Calculated properties

cesium cadmium sulfide (Cs4Cd6S9) in P1 was studied in G0W0 with spin-orbit coupling, where its calculated band gap E_g equals 3.4 eV.